DFT results

Task: estimate the r2SCAN result for ordered Ba$_2$C$_2$Br$_{0.5}$Cl$_{0.5}$ (No. 5).
Answer: average distance between Br and its 6 nearest neighbours 3.420 Å and average distance between Cl and its 6 nearest neighbours 3.376 Å

Q: What does r2SCAN give for Ba$_4$GeTeBr$_2$ (No. 10)?
A: The average distance between Br and its 6 nearest neighbours is 3.559 Å.